First-principles data

Al<sub>3</sub>SbSeS<sub>2</sub> (Cm)
functional: rev-vdW-DF2
density of states within about 0.2 eV of the Fermi level: 0.410 states/eV per atom